Simulation summary

Q: What does r²SCAN give for a neutral Na vacancy (site 1 of 2) in Na3GaI4 [I4/mmm] (32-atom cell, from the pure elements)?
A: The ΔEf is 2.84 eV.

Task: estimate the r²SCAN result for the (110) TiMnPtAl surface [F-43m, #216] (4.2 Å film) (remark: doubtful).
Answer: average nearest-neighbor distance 2.568 Å, geometric slab thickness excluding atomic radii 2.504 Å and shortest interatomic distance 2.562 Å